Relaxed structures from a DFT study of Te on S's site beside a vacancy of S across the layer in free-standing monolayer 2H-MoS2

They can include metastable forms and reference structures, such as a clean host or a free molecule. Learned potentials proposed many of the starting structures, and made any amorphous part.

A slab (Mo36S70Te, charge -1, net moment 1 μB), relaxed in r2SCAN+rVV10:
107
Lattice="19.0338 0 0 -9.5169 16.4837 0 0 0 19" pbc="T T F"
S 9.517 1.824 7.639
S 7.921 4.57 7.631
S 11.112 4.57 7.631
S 6.334 7.318 7.627
S 9.517 7.326 7.616
S 12.7 7.319 7.628
S -4.755 10.076 7.631
S -1.583 10.058 7.644
S 1.582 10.058 7.644
S 4.754 10.075 7.63
S 7.929 10.088 7.621
S 11.105 10.088 7.621
S -3.18 12.83 7.647
S 0 12.819 7.642
S 3.18 12.83 7.646
S 6.318 1.824 7.663
S 12.716 1.825 7.664
S 4.731 4.556 7.673
S 14.303 4.557 7.674
S -3.153 7.296 7.658
S 0 7.27 7.69
S 3.152 7.295 7.657
S -6.355 12.857 7.653
S 6.355 12.857 7.652
S 9.517 12.863 7.654
S -4.797 15.593 7.698
S -1.597 15.57 7.651
S 1.598 15.57 7.651
S 4.798 15.594 7.698
S 3.082 1.82 7.758
S 15.952 1.823 7.76
S -1.543 4.465 7.776
S 1.541 4.462 7.776
S -7.978 15.684 7.753
S 7.981 15.684 7.754
Mo 4.762 2.74 9.249
Mo 7.931 2.743 9.195
Mo 11.102 2.743 9.195
Mo 3.171 5.487 9.246
Mo 6.344 5.492 9.193
Mo 9.516 5.494 9.176
Mo 12.689 5.492 9.194
Mo 15.862 5.488 9.247
Mo -4.756 8.241 9.188
Mo -1.585 8.236 9.215
Mo 1.584 8.236 9.214
Mo 4.755 8.241 9.187
Mo 7.93 8.245 9.171
Mo 11.103 8.245 9.171
Mo -6.345 10.997 9.184
Mo -3.171 10.988 9.192
Mo 0 10.986 9.196
Mo 3.171 10.988 9.191
Mo 6.345 10.997 9.184
Mo 9.517 10.998 9.181
Mo -4.759 13.739 9.217
Mo -1.586 13.734 9.2
Mo 1.586 13.734 9.2
Mo 4.759 13.739 9.217
Mo -7.936 13.752 9.23
Mo 7.936 13.751 9.23
Mo -3.171 16.482 9.224
Mo 0 16.48 9.2
Mo 3.171 16.482 9.224
Mo 3.166 0.009 9.307
Mo 15.869 0.009 9.306
Mo 14.271 2.74 9.25
Mo -0.001 5.475 9.298
Mo 0.003 0.05 9.384
Mo 1.624 2.713 9.427
Mo 17.407 2.72 9.43
S 9.516 1.832 10.749
S 7.939 4.584 10.74
S 11.094 4.584 10.74
S 6.352 7.333 10.735
S 9.516 7.331 10.724
S 12.681 7.334 10.735
S -4.764 10.075 10.739
S 4.763 10.074 10.739
S 7.932 10.072 10.73
S 11.101 10.072 10.73
S 6.374 1.831 10.776
S 12.659 1.83 10.776
S 4.782 4.592 10.778
S 14.251 4.592 10.779
S -3.186 7.344 10.768
S 3.185 7.343 10.767
S 0 7.352 10.793
S -1.588 10.079 10.754
S 1.589 10.079 10.753
S -6.344 12.808 10.762
S -3.166 12.81 10.757
S 0 12.815 10.753
S 3.167 12.81 10.756
S 6.344 12.808 10.762
S 9.517 12.805 10.762
S -4.729 15.546 10.803
S 4.73 15.547 10.802
S -1.575 15.56 10.762
S 1.576 15.56 10.762
S 3.254 1.833 10.89
S 15.778 1.832 10.891
S -1.62 4.631 10.871
S 1.619 4.627 10.869
S -7.928 15.526 10.858
S 7.929 15.526 10.856
Te -0.001 1.846 11.384

A slab (Mo36S70Te, charge -1, net moment 3 μB), relaxed in r2SCAN+rVV10:
107
Lattice="19.0338 0 0 -9.5169 16.4837 0 0 0 19" pbc="T T F"
S 6.325 1.827 7.693
S 9.518 1.828 7.67
S 12.71 1.827 7.695
S 4.733 4.564 7.713
S 7.922 4.574 7.669
S 11.112 4.574 7.67
S 14.3 4.564 7.713
S -3.158 7.31 7.694
S 0 7.291 7.723
S 3.158 7.31 7.694
S 6.337 7.32 7.669
S 9.517 7.326 7.66
S 12.697 7.32 7.669
S -4.755 10.074 7.67
S -1.583 10.065 7.677
S 1.584 10.065 7.677
S 4.756 10.075 7.67
S 7.931 10.083 7.669
S 11.103 10.082 7.669
S -6.35 12.84 7.692
S -3.177 12.826 7.676
S 0 12.82 7.671
S 3.178 12.826 7.677
S 6.351 12.84 7.694
S 9.517 12.849 7.713
S -4.788 15.584 7.722
S -1.594 15.569 7.677
S 1.595 15.569 7.678
S 4.788 15.585 7.724
S 3.098 1.834 7.789
S 15.935 1.835 7.79
S -1.552 4.511 7.791
S 1.551 4.512 7.79
S -7.971 15.631 7.789
S 7.971 15.632 7.791
Mo 7.933 2.744 9.228
Mo 11.101 2.745 9.229
Mo 6.345 5.494 9.233
Mo 9.517 5.493 9.217
Mo 12.688 5.495 9.234
Mo -4.758 8.244 9.228
Mo 4.758 8.244 9.228
Mo 7.93 8.242 9.217
Mo 11.104 8.242 9.217
Mo -6.341 10.988 9.228
Mo -3.17 10.99 9.227
Mo 0 10.99 9.229
Mo 3.17 10.99 9.227
Mo 6.341 10.988 9.229
Mo 9.517 10.988 9.233
Mo -4.752 13.732 9.249
Mo -1.584 13.735 9.228
Mo 1.585 13.735 9.229
Mo -3.166 16.48 9.25
Mo 0 16.48 9.227
Mo 15.86 0 9.327
Mo 4.768 2.738 9.28
Mo 14.266 2.739 9.281
Mo -3.17 5.506 9.281
Mo 0 5.495 9.326
Mo 3.17 5.507 9.28
Mo -1.586 8.248 9.25
Mo 1.587 8.248 9.25
Mo -7.918 13.732 9.279
Mo 4.753 13.732 9.251
Mo 7.919 13.732 9.28
Mo -6.343 16.482 9.325
Mo 3.166 16.48 9.251
Mo 1.661 2.789 9.45
Mo 9.519 16.398 9.45
Mo 17.373 2.789 9.451
S 6.377 1.828 10.806
S 9.517 1.829 10.781
S 12.657 1.828 10.807
S 4.78 4.591 10.813
S 7.939 4.581 10.779
S 11.095 4.581 10.779
S 14.253 4.592 10.815
S 6.351 7.331 10.779
S 9.517 7.326 10.769
S 12.683 7.332 10.779
S -3.185 7.356 10.807
S 0 7.366 10.827
S 3.186 7.355 10.807
S -4.757 10.074 10.781
S -1.586 10.087 10.79
S 1.586 10.087 10.79
S 4.757 10.073 10.781
S 7.929 10.065 10.779
S 11.106 10.065 10.778
S -6.325 12.794 10.806
S -3.16 12.813 10.789
S 0 12.82 10.783
S 3.16 12.812 10.79
S 6.326 12.794 10.807
S 9.517 12.795 10.813
S -4.723 15.547 10.826
S 4.724 15.547 10.827
S -1.574 15.56 10.79
S 1.573 15.56 10.79
S 3.265 1.818 10.912
S 15.769 1.82 10.914
S -1.622 4.664 10.913
S 1.622 4.664 10.913
S -7.874 15.493 10.912
S 7.876 15.494 10.912
Te 0.001 1.83 11.34

A slab (Mo36S70Te, charge -1, net moment 1 μB), relaxed in HSE06:
107
Lattice="18.902 0 0 -9.451 16.3696 0 0 0 19" pbc="T T F"
S 7.867 4.538 7.647
S 11.035 4.538 7.647
S 6.29 7.268 7.643
S 9.451 7.274 7.632
S 12.612 7.268 7.644
S -4.722 10.006 7.647
S 4.722 10.006 7.647
S 7.874 10.016 7.638
S 11.028 10.016 7.638
S 6.275 1.812 7.678
S 9.451 1.812 7.654
S 12.627 1.812 7.679
S 4.698 4.526 7.69
S 14.204 4.526 7.69
S -3.133 7.247 7.674
S 0 7.224 7.705
S 3.133 7.247 7.674
S -1.572 9.99 7.659
S 1.572 9.99 7.659
S -3.158 12.741 7.661
S 0 12.731 7.657
S 3.158 12.741 7.661
S -6.311 12.766 7.668
S 6.311 12.766 7.669
S 9.451 12.771 7.672
S -4.764 15.484 7.713
S -1.586 15.462 7.666
S 1.586 15.462 7.666
S 4.765 15.485 7.713
S 3.064 1.809 7.773
S 15.838 1.81 7.774
S -1.536 4.442 7.789
S 1.536 4.441 7.79
S -7.923 15.568 7.77
S 7.923 15.568 7.77
Mo 7.877 2.724 9.202
Mo 11.025 2.724 9.202
Mo 6.301 5.454 9.202
Mo 9.451 5.456 9.184
Mo 12.601 5.455 9.202
Mo -4.724 8.185 9.196
Mo -1.575 8.182 9.222
Mo 1.575 8.182 9.222
Mo 4.724 8.185 9.196
Mo 7.875 8.187 9.179
Mo 11.027 8.187 9.179
Mo -6.301 10.919 9.192
Mo -3.149 10.913 9.199
Mo 0 10.911 9.203
Mo 3.149 10.913 9.199
Mo 6.301 10.919 9.192
Mo 9.451 10.92 9.19
Mo -4.726 13.642 9.224
Mo -1.575 13.639 9.207
Mo 1.575 13.639 9.207
Mo 4.726 13.642 9.224
Mo -7.88 13.653 9.239
Mo 7.88 13.653 9.239
Mo -3.149 16.368 9.23
Mo 0 16.366 9.206
Mo 3.149 16.368 9.23
Mo 3.142 0.006 9.312
Mo 15.76 0.006 9.313
Mo 4.731 2.72 9.256
Mo 14.171 2.72 9.257
Mo 0 5.441 9.303
Mo -3.15 5.454 9.255
Mo 3.15 5.454 9.254
Mo 0 0.03 9.397
Mo 1.623 2.708 9.435
Mo 17.279 2.708 9.435
S 9.451 1.818 10.748
S 7.884 4.551 10.74
S 11.017 4.551 10.74
S 6.309 7.283 10.735
S 9.451 7.279 10.724
S 12.593 7.283 10.736
S -4.73 10.005 10.739
S 4.73 10.005 10.739
S 7.877 10.001 10.73
S 11.025 10.001 10.731
S 6.331 1.817 10.775
S 12.571 1.817 10.775
S 4.75 4.56 10.777
S 14.152 4.56 10.778
S -3.164 7.296 10.768
S 0 7.304 10.791
S 3.164 7.296 10.768
S -1.577 10.011 10.753
S 1.577 10.011 10.753
S -6.298 12.716 10.762
S -3.144 12.722 10.755
S 0 12.727 10.751
S 3.144 12.722 10.755
S 6.298 12.716 10.762
S 9.451 12.713 10.762
S -4.696 15.438 10.8
S 4.696 15.438 10.8
S -1.564 15.452 10.76
S 1.564 15.452 10.761
S 3.237 1.817 10.89
S 15.665 1.817 10.891
S -1.609 4.607 10.871
S 1.608 4.607 10.871
S -7.868 15.412 10.86
S 7.869 15.412 10.86
Te 0 1.833 11.368

A slab (Mo36S70Te, charge -2, net moment 2 μB), relaxed in r2SCAN+rVV10:
107
Lattice="19.0338 0 0 -9.5169 16.4837 0 0 0 19" pbc="T T F"
S 9.517 1.825 7.626
S 7.918 4.57 7.622
S 11.115 4.57 7.622
S 6.331 7.318 7.622
S 9.516 7.326 7.61
S 12.702 7.318 7.621
S -4.753 10.075 7.625
S -1.582 10.062 7.637
S 1.582 10.062 7.638
S 4.753 10.076 7.626
S 7.93 10.088 7.622
S 11.104 10.088 7.621
S -3.179 12.828 7.637
S 0 12.82 7.631
S 3.18 12.829 7.638
S -1.597 15.569 7.638
S 1.598 15.569 7.638
S 6.31 1.823 7.654
S 12.723 1.823 7.654
S 4.72 4.556 7.671
S 14.312 4.557 7.67
S -3.148 7.299 7.654
S 0 7.28 7.691
S 3.148 7.299 7.654
S -6.355 12.854 7.653
S 6.355 12.854 7.654
S 9.516 12.864 7.671
S -4.796 15.589 7.69
S 4.797 15.59 7.691
S 3.058 1.828 7.768
S 15.974 1.83 7.767
S -1.528 4.48 7.769
S 1.527 4.479 7.77
S -7.986 15.667 7.769
S 7.986 15.668 7.77
Mo 4.756 2.739 9.244
Mo 7.929 2.742 9.182
Mo 11.105 2.742 9.183
Mo 14.277 2.74 9.244
Mo -3.166 5.495 9.244
Mo 3.165 5.496 9.245
Mo 6.34 5.491 9.186
Mo 9.517 5.492 9.166
Mo 12.693 5.491 9.186
Mo -4.754 8.242 9.182
Mo -1.583 8.246 9.213
Mo 1.583 8.246 9.213
Mo 4.753 8.242 9.183
Mo 7.929 8.243 9.166
Mo 11.105 8.243 9.166
Mo -6.341 10.992 9.182
Mo -3.169 10.99 9.184
Mo 0 10.991 9.188
Mo 3.169 10.99 9.185
Mo 6.341 10.992 9.183
Mo 9.517 10.994 9.186
Mo -7.925 13.742 9.243
Mo -4.752 13.735 9.212
Mo -1.584 13.734 9.188
Mo 1.584 13.734 9.189
Mo 4.753 13.736 9.213
Mo 7.926 13.742 9.244
Mo -3.169 16.477 9.213
Mo 0 16.479 9.185
Mo 3.169 16.478 9.213
Mo 15.859 0 9.304
Mo 0 5.495 9.304
Mo -6.342 16.481 9.304
Mo 1.605 2.756 9.437
Mo 17.428 2.756 9.436
Mo 9.519 16.464 9.435
S 9.517 1.831 10.735
S 7.937 4.58 10.729
S 11.096 4.581 10.729
S 6.35 7.33 10.729
S 9.517 7.326 10.717
S 12.684 7.331 10.728
S -4.758 10.072 10.734
S -1.587 10.088 10.749
S 1.587 10.087 10.749
S 4.758 10.073 10.735
S 7.929 10.066 10.729
S 11.105 10.066 10.728
S -3.16 12.811 10.749
S 0 12.82 10.743
S 3.16 12.811 10.749
S -1.572 15.56 10.749
S 1.573 15.561 10.749
S 6.372 1.829 10.764
S 12.662 1.83 10.765
S 4.778 4.589 10.771
S 14.255 4.59 10.772
S -3.185 7.35 10.764
S 3.185 7.349 10.765
S 0 7.37 10.797
S -6.33 12.797 10.764
S 6.33 12.798 10.765
S 9.517 12.797 10.77
S -4.719 15.544 10.797
S 4.719 15.545 10.797
S 3.25 1.823 10.879
S 15.784 1.825 10.879
S -1.62 4.648 10.879
S 1.619 4.648 10.879
S -7.886 15.504 10.877
S 7.888 15.505 10.878
Te -0.001 1.83 11.39

A slab (Mo36S70Te, charge -2), relaxed in r2SCAN+rVV10:
107
Lattice="19.0338 0 0 -9.5169 16.4837 0 0 0 19" pbc="T T F"
S 9.515 1.82 7.626
S 12.714 1.811 7.646
S 14.317 4.544 7.647
S 7.924 4.572 7.622
S 11.117 4.565 7.611
S -3.137 7.283 7.638
S 6.336 7.322 7.621
S 9.52 7.328 7.599
S 12.708 7.317 7.605
S -4.753 10.076 7.612
S -1.581 10.053 7.632
S 1.58 10.053 7.639
S 4.749 10.076 7.624
S 7.927 10.094 7.608
S 11.105 10.096 7.603
S -3.184 12.832 7.632
S -0.006 12.815 7.633
S 3.169 12.823 7.64
S -6.362 12.875 7.637
S 6.341 12.856 7.644
S 9.511 12.879 7.641
S -1.604 15.57 7.641
S 1.587 15.562 7.642
S 6.316 1.826 7.658
S 15.948 1.776 7.721
S 4.736 4.563 7.681
S 0.009 7.261 7.685
S 3.154 7.299 7.657
S -4.804 15.606 7.687
S 4.775 15.579 7.689
S 7.928 15.682 7.72
S 3.07 1.857 7.777
S -1.507 4.419 7.774
S 1.562 4.461 7.784
S -8.018 15.726 7.769
Mo 11.111 8.248 9.148
Mo 7.937 2.744 9.184
Mo 11.106 2.739 9.177
Mo 14.275 2.728 9.225
Mo -3.157 5.465 9.221
Mo 6.354 5.499 9.191
Mo 9.526 5.495 9.159
Mo 12.701 5.485 9.167
Mo -4.747 8.235 9.165
Mo -1.579 8.229 9.201
Mo 1.584 8.236 9.214
Mo 4.759 8.247 9.183
Mo 7.936 8.252 9.157
Mo -6.345 11.005 9.164
Mo -3.173 10.987 9.174
Mo -0.004 10.983 9.187
Mo 3.166 10.986 9.186
Mo 6.341 10.998 9.174
Mo 9.515 11.008 9.164
Mo -4.762 13.748 9.203
Mo -1.591 13.732 9.189
Mo 1.576 13.729 9.193
Mo 4.743 13.732 9.213
Mo -7.947 13.769 9.217
Mo 7.92 13.752 9.219
Mo -3.174 16.481 9.217
Mo -0.005 16.477 9.189
Mo 3.16 16.472 9.215
Mo 3.181 0.034 9.303
Mo 4.774 2.748 9.257
Mo 0.028 5.475 9.298
Mo 3.183 5.501 9.256
Mo 6.317 16.472 9.305
Mo 18.917 0.075 9.37
Mo 17.424 2.612 9.387
Mo 1.648 2.762 9.48
S 9.522 1.832 10.736
S 7.954 4.587 10.728
S 11.107 4.583 10.718
S 14.265 4.582 10.75
S -3.179 7.322 10.744
S 6.363 7.343 10.727
S 9.528 7.334 10.705
S 12.69 7.328 10.708
S -4.765 10.071 10.717
S -1.595 10.073 10.739
S 1.582 10.079 10.749
S 4.763 10.078 10.733
S 7.938 10.079 10.715
S 11.104 10.077 10.707
S -6.353 12.82 10.743
S -3.174 12.809 10.74
S -0.01 12.811 10.744
S 9.515 12.817 10.745
S 6.386 1.832 10.772
S 12.663 1.83 10.758
S -1.606 4.574 10.832
S 4.801 4.602 10.786
S -0.003 7.349 10.793
S 3.194 7.356 10.77
S 3.153 12.804 10.753
S 6.335 12.805 10.754
S -4.733 15.549 10.798
S 4.702 15.534 10.808
S -7.949 15.558 10.827
S -1.58 15.557 10.752
S 1.564 15.556 10.755
S 3.278 1.833 10.897
S 15.779 1.83 10.873
S 1.638 4.657 10.888
S 7.9 15.51 10.861
Te 0.008 1.842 11.401

A slab (Mo36S70Te, charge +2), relaxed in rev-vdW-DF2:
107
Lattice="19.0201 0 0 -9.5101 16.4719 0 0 0 19" pbc="T T F"
S 9.51 1.822 7.635
S 7.917 4.567 7.622
S 11.103 4.567 7.622
S 6.329 7.318 7.622
S 9.51 7.321 7.614
S 12.691 7.318 7.622
S -4.748 10.07 7.635
S 4.748 10.07 7.635
S 7.922 10.077 7.622
S 11.098 10.077 7.622
S 6.315 1.82 7.657
S 12.705 1.82 7.657
S 4.731 4.562 7.658
S 14.289 4.562 7.658
S -3.149 7.304 7.657
S 0 7.267 7.69
S 3.149 7.304 7.657
S -1.579 10.056 7.654
S 1.579 10.056 7.654
S -6.345 12.838 7.657
S -3.176 12.822 7.654
S 0 12.811 7.654
S 3.176 12.822 7.654
S 6.344 12.838 7.657
S 9.51 12.839 7.658
S -4.801 15.583 7.69
S -1.597 15.556 7.654
S 1.597 15.556 7.654
S 4.801 15.583 7.69
S 3.065 1.829 7.752
S 15.955 1.829 7.752
S -1.531 4.484 7.752
S 1.531 4.484 7.752
S -7.977 15.649 7.752
S 7.977 15.649 7.752
Mo 6.331 0.002 9.23
Mo 9.51 0 9.211
Mo 12.689 0.002 9.23
Mo 4.75 2.744 9.235
Mo 7.924 2.746 9.197
Mo 11.096 2.746 9.197
Mo 14.27 2.744 9.235
Mo -3.167 5.487 9.235
Mo 3.167 5.487 9.235
Mo 6.337 5.489 9.192
Mo 9.51 5.489 9.178
Mo 12.683 5.489 9.192
Mo -4.755 8.234 9.197
Mo -1.582 8.228 9.229
Mo 1.582 8.227 9.229
Mo 4.756 8.234 9.197
Mo 7.924 8.237 9.178
Mo 11.096 8.237 9.178
Mo -6.342 10.982 9.197
Mo -3.17 10.981 9.211
Mo 0 10.979 9.22
Mo 3.17 10.981 9.211
Mo 6.342 10.982 9.197
Mo 9.51 10.984 9.192
Mo -7.927 13.732 9.236
Mo -4.761 13.733 9.229
Mo -1.586 13.727 9.22
Mo 1.586 13.727 9.22
Mo 4.761 13.733 9.23
Mo 7.927 13.732 9.235
Mo 3.142 0.016 9.307
Mo 15.878 0.016 9.307
Mo 0 5.457 9.307
Mo 0 0.013 9.385
Mo -1.573 2.738 9.384
Mo 1.573 2.738 9.384
S 9.51 7.321 10.741
S 6.355 1.84 10.782
S 9.51 1.839 10.764
S 12.665 1.84 10.782
S 4.777 4.588 10.784
S 7.932 4.583 10.754
S 11.088 4.583 10.754
S 14.243 4.588 10.784
S -3.186 7.329 10.781
S 0 7.335 10.814
S 3.186 7.329 10.781
S 6.35 7.323 10.754
S 12.67 7.323 10.754
S -4.763 10.062 10.764
S -1.59 10.068 10.782
S 1.59 10.068 10.782
S 4.762 10.062 10.764
S 7.928 10.056 10.754
S 11.092 10.056 10.754
S -6.341 12.794 10.782
S -3.17 12.806 10.782
S 0 12.811 10.784
S 3.17 12.806 10.782
S 6.341 12.794 10.782
S 9.51 12.786 10.784
S -4.743 15.55 10.815
S 4.743 15.55 10.815
S -1.581 15.56 10.782
S 1.581 15.56 10.783
S 3.215 1.857 10.878
S 15.805 1.857 10.879
S -1.631 4.601 10.878
S 1.63 4.601 10.878
S -7.925 15.504 10.879
S 7.925 15.504 10.879
Te 0 1.83 11.386

A slab (Mo36S70Te, charge +1, net moment 1 μB), relaxed in rev-vdW-DF2:
107
Lattice="19.0201 0 0 -9.5101 16.4719 0 0 0 19" pbc="T T F"
S 9.51 1.824 7.633
S 7.917 4.568 7.622
S 11.103 4.568 7.622
S 6.33 7.317 7.622
S 9.51 7.321 7.613
S 12.69 7.317 7.622
S -4.749 10.069 7.633
S 4.749 10.069 7.633
S 7.923 10.076 7.622
S 11.097 10.076 7.622
S 0 12.811 7.649
S 6.314 1.822 7.655
S 12.706 1.822 7.655
S 4.732 4.562 7.658
S 14.288 4.562 7.658
S -3.151 7.302 7.655
S 0 7.265 7.692
S 3.151 7.302 7.655
S -1.58 10.054 7.651
S 1.58 10.054 7.651
S -6.346 12.837 7.655
S -3.178 12.821 7.651
S 3.178 12.821 7.651
S 6.346 12.837 7.655
S 9.51 12.838 7.658
S -4.803 15.584 7.692
S -1.598 15.558 7.651
S 1.598 15.558 7.651
S 4.803 15.584 7.692
S 3.066 1.83 7.754
S 15.954 1.83 7.754
S -1.533 4.486 7.754
S 1.533 4.485 7.754
S -7.977 15.646 7.754
S 7.977 15.646 7.754
Mo 6.333 0.003 9.229
Mo 9.51 0 9.209
Mo 12.687 0.003 9.23
Mo 4.751 2.745 9.239
Mo 7.924 2.746 9.198
Mo 11.096 2.746 9.199
Mo 14.269 2.745 9.239
Mo -3.168 5.487 9.239
Mo 3.168 5.487 9.239
Mo 6.339 5.49 9.195
Mo 9.51 5.489 9.181
Mo 12.681 5.49 9.196
Mo -4.755 8.234 9.199
Mo -1.584 8.228 9.23
Mo 1.584 8.228 9.229
Mo 4.755 8.234 9.199
Mo 7.924 8.236 9.181
Mo 11.096 8.236 9.181
Mo -6.341 10.982 9.199
Mo -3.171 10.981 9.209
Mo 0 10.979 9.216
Mo 3.171 10.981 9.209
Mo 6.341 10.982 9.199
Mo 9.51 10.982 9.196
Mo -7.927 13.73 9.239
Mo -4.761 13.731 9.229
Mo -1.587 13.727 9.216
Mo 1.587 13.727 9.216
Mo 4.761 13.731 9.229
Mo 7.927 13.73 9.239
Mo 3.142 0.016 9.311
Mo 15.878 0.016 9.311
Mo 0 5.459 9.311
Mo 0 0.01 9.391
Mo -1.576 2.739 9.391
Mo 1.576 2.74 9.391
S 9.51 7.321 10.745
S 6.357 1.838 10.786
S 9.51 1.837 10.766
S 12.663 1.838 10.786
S 4.778 4.588 10.789
S 7.932 4.582 10.757
S 11.088 4.582 10.757
S 14.242 4.588 10.789
S -3.186 7.331 10.786
S 0 7.339 10.818
S 3.186 7.331 10.786
S 6.35 7.324 10.757
S 12.671 7.324 10.757
S -4.761 10.062 10.766
S -1.589 10.07 10.783
S 1.589 10.07 10.783
S 4.761 10.062 10.766
S 7.927 10.056 10.757
S 11.093 10.056 10.757
S -6.339 12.792 10.786
S -3.168 12.806 10.783
S 0 12.811 10.782
S 3.168 12.806 10.783
S 6.339 12.792 10.786
S 9.51 12.785 10.789
S -4.739 15.547 10.818
S 4.739 15.547 10.818
S -1.579 15.558 10.783
S 1.579 15.558 10.783
S 3.219 1.856 10.883
S 15.801 1.856 10.883
S -1.632 4.605 10.883
S 1.632 4.605 10.883
S -7.923 15.501 10.883
S 7.923 15.501 10.883
Te 0 1.83 11.387

A slab (Mo36S70Te), relaxed in rev-vdW-DF2:
107
Lattice="19.0201 0 0 -9.5101 16.4719 0 0 0 19" pbc="T T F"
S 6.308 1.825 7.646
S 9.51 1.825 7.625
S 12.712 1.825 7.646
S 4.729 4.56 7.648
S 7.916 4.569 7.615
S 11.104 4.569 7.615
S 14.291 4.56 7.648
S -3.15 7.296 7.646
S 3.15 7.296 7.646
S 6.33 7.317 7.615
S 9.51 7.321 7.604
S 12.691 7.317 7.615
S -4.751 10.069 7.625
S -1.581 10.052 7.642
S 1.581 10.052 7.642
S 4.751 10.069 7.625
S 7.923 10.077 7.615
S 11.097 10.077 7.615
S -6.352 12.841 7.646
S -3.18 12.822 7.642
S 0 12.811 7.639
S 3.18 12.822 7.642
S 6.352 12.841 7.646
S 9.51 12.842 7.648
S -1.599 15.56 7.642
S 1.599 15.56 7.642
S 3.058 1.829 7.746
S 15.962 1.829 7.746
S -1.528 4.479 7.746
S 1.528 4.479 7.746
S 0 7.263 7.687
S -4.805 15.586 7.687
S 4.805 15.586 7.687
S -7.98 15.654 7.746
S 7.98 15.654 7.746
Mo 6.332 0.004 9.221
Mo 9.51 0.001 9.2
Mo 12.688 0.004 9.221
Mo 4.746 2.747 9.235
Mo 7.921 2.744 9.191
Mo 11.099 2.744 9.191
Mo 14.274 2.747 9.236
Mo 3.167 5.482 9.235
Mo 6.338 5.489 9.189
Mo 9.51 5.49 9.174
Mo 12.682 5.489 9.189
Mo 15.853 5.482 9.235
Mo -4.752 8.233 9.191
Mo -1.585 8.227 9.221
Mo 1.585 8.227 9.221
Mo 4.752 8.233 9.191
Mo 7.924 8.236 9.174
Mo 11.096 8.236 9.174
Mo -6.341 10.985 9.191
Mo -3.171 10.981 9.2
Mo 0 10.979 9.206
Mo 3.171 10.981 9.2
Mo 6.341 10.985 9.191
Mo 9.51 10.984 9.189
Mo -4.762 13.731 9.221
Mo -1.587 13.728 9.206
Mo 1.587 13.728 9.206
Mo 4.762 13.731 9.221
Mo 7.931 13.733 9.235
Mo 11.089 13.733 9.235
Mo 3.143 0.015 9.305
Mo 15.877 0.016 9.305
Mo 0 5.46 9.305
Mo 0 0.029 9.39
Mo -1.56 2.731 9.39
Mo 1.56 2.731 9.39
S 7.932 4.581 10.749
S 11.089 4.581 10.749
S 6.348 7.324 10.749
S 9.51 7.321 10.739
S 12.672 7.324 10.749
S 7.926 10.058 10.749
S 11.094 10.058 10.749
S 6.356 1.838 10.781
S 9.51 1.836 10.758
S 12.664 1.838 10.781
S 4.776 4.588 10.783
S 14.244 4.588 10.783
S -3.185 7.331 10.781
S 0 7.342 10.812
S 3.185 7.331 10.781
S -4.76 10.063 10.758
S -1.589 10.071 10.774
S 1.589 10.071 10.774
S 4.76 10.063 10.758
S -6.339 12.794 10.781
S -3.168 12.806 10.774
S 0 12.811 10.772
S 3.168 12.806 10.774
S 6.339 12.794 10.781
S 9.51 12.787 10.783
S -4.737 15.546 10.812
S 4.737 15.546 10.812
S -1.579 15.558 10.774
S 1.579 15.558 10.774
S 3.214 1.855 10.875
S 15.806 1.855 10.875
S -1.629 4.601 10.875
S 1.629 4.601 10.875
S -7.925 15.506 10.875
S 7.925 15.506 10.875
Te 0 1.83 11.396

A slab (Mo36S70Te, charge -1, net moment 1 μB), relaxed in rev-vdW-DF2:
107
Lattice="19.0201 0 0 -9.5101 16.4719 0 0 0 19" pbc="T T F"
S 6.314 1.822 7.647
S 9.51 1.822 7.623
S 12.707 1.823 7.648
S 7.916 4.567 7.614
S 11.104 4.567 7.615
S -3.15 7.29 7.643
S 3.149 7.289 7.641
S 6.329 7.314 7.61
S 9.51 7.322 7.599
S 12.691 7.314 7.612
S -1.581 10.05 7.631
S 1.581 10.05 7.631
S -4.75 10.069 7.616
S 4.75 10.069 7.615
S 7.923 10.083 7.605
S 11.097 10.082 7.605
S -6.349 12.85 7.636
S -3.176 12.821 7.633
S 0 12.81 7.63
S 3.177 12.821 7.633
S 6.35 12.85 7.636
S 9.51 12.857 7.637
S -1.596 15.558 7.638
S 1.597 15.558 7.638
S 3.078 1.819 7.739
S 15.943 1.823 7.742
S 4.728 4.553 7.655
S 14.292 4.554 7.657
S 0 7.259 7.678
S -4.794 15.584 7.683
S 4.795 15.585 7.683
S -7.971 15.677 7.735
S 7.975 15.678 7.737
S -1.541 4.456 7.761
S 1.539 4.454 7.76
Mo 6.341 -0.002 9.221
Mo 12.679 -0.001 9.221
Mo 4.759 2.739 9.243
Mo 7.925 2.742 9.19
Mo 11.094 2.742 9.191
Mo 14.261 2.74 9.245
Mo 3.169 5.481 9.24
Mo 6.339 5.489 9.188
Mo 9.51 5.491 9.171
Mo 12.68 5.489 9.19
Mo 15.85 5.483 9.242
Mo -4.752 8.235 9.184
Mo -1.583 8.228 9.213
Mo 1.583 8.228 9.212
Mo 4.751 8.235 9.183
Mo 7.924 8.241 9.166
Mo 11.096 8.241 9.166
Mo -6.34 10.991 9.18
Mo -3.168 10.98 9.19
Mo 0 10.977 9.195
Mo 3.169 10.98 9.189
Mo 6.34 10.991 9.179
Mo 9.51 10.993 9.176
Mo -7.93 13.745 9.224
Mo -4.755 13.73 9.215
Mo -1.584 13.724 9.2
Mo 1.585 13.724 9.199
Mo 4.755 13.731 9.214
Mo 7.931 13.745 9.224
Mo 0 16.468 9.197
Mo 3.164 0.013 9.305
Mo 15.857 0.014 9.304
Mo -0.001 5.464 9.297
Mo 0.005 0.062 9.373
Mo 1.616 2.702 9.417
Mo 17.401 2.709 9.421
S 7.933 4.581 10.747
S 11.086 4.582 10.748
S 6.348 7.329 10.742
S 9.509 7.327 10.731
S 12.671 7.329 10.743
S -4.761 10.067 10.748
S 4.761 10.067 10.747
S 7.927 10.067 10.736
S 11.093 10.067 10.737
S 6.369 1.831 10.784
S 9.51 1.832 10.758
S 12.65 1.831 10.785
S 4.779 4.588 10.785
S 14.24 4.589 10.787
S -3.184 7.336 10.777
S 0 7.341 10.803
S 3.183 7.334 10.775
S -1.587 10.07 10.764
S 1.588 10.07 10.764
S -6.34 12.801 10.77
S -3.164 12.801 10.767
S 0 12.805 10.764
S 3.165 12.801 10.766
S 6.341 12.801 10.769
S 9.51 12.8 10.768
S -4.725 15.537 10.813
S -1.574 15.55 10.772
S 1.575 15.55 10.772
S 4.727 15.537 10.812
S 3.249 1.837 10.896
S 15.769 1.836 10.897
S -1.622 4.618 10.876
S 1.621 4.614 10.873
S -7.925 15.518 10.862
S 7.927 15.519 10.861
Te -0.001 1.844 11.401
